DFT results

crystal, space group, functional, bulk modulus [GPa]
ThSi2-type YSi2, I41/amd, DFT (PBEsol), 94